First-principles data

1. ditantalum carbide (Ta2C) [P-3m1], interstitial Fe (Fe_i): r2SCAN meta-GGA (remark: not checked against measurements) solution energy (against bulk Fe) 4.57 eV